{"compound": "V3Al", "space_group": "Cmcm", "method": "RPA@r2SCAN", "energy relative to the P63/mmc structure [meV/atom]": -91.42}
{"compound": "InAl2P2As", "space_group": "P3m1", "method": "hybrid DFT (HSE06)", "theoretical smallest direct gap [eV]": 1.641, "hole mass (harmonic mean over directions) [m_e]": 0.295}
{"compound": "Ba3SrIr2O9", "space_group": "P-3m1", "method": "hybrid DFT (HSE06)", "net magnetic moment [μB/atom]": 0.27}
{"compound": "Ti6InBi", "space_group": "Pm-3", "method": "PET-MAD-S 1.6 (machine-learned potential)", "volume [Å³/atom]": 18.2}
{"compound": "SrPbZn2O2S2", "space_group": "P3m1", "system": "uniaxially strained by -1.2% along [11-20]", "method": "r2SCAN+rVV10", "lattice constant a [Å]": 3.856, "lattice constant c [Å]": 11.90, "density [g/cm³]": 5.698, "mean distance to the nearest neighbour [Å]": 2.144, "shortest distance from O to its first shell of neighbours [Å]": 1.903, "longest distance from O to its first shell of neighbours [Å]": 1.921}
{"compound": "In3Al2PSb4", "space_group": "C2", "method": "hybrid DFT (HSE06)", "onset of strong absorption (10 per μm) [eV]": 2.102, "reflectance at 589 nm [%]": 40.36, "refractive index at 589 nm": 4.430, "extinction coefficient at 589 nm": 0.474, "refractive index at 193 nm": 0.973, "extinction coefficient at 193 nm": 2.412}
{"compound": "MoRu2Co", "space_group": "Pmm2", "method": "DFT (r2SCAN)", "volume [Å³/atom]": 13.1}
{"compound": "Mn2Li3Au3", "space_group": "Pmmm", "method": "DFT (r2SCAN)", "remark": "not the ground state", "bulk modulus [GPa]": 63}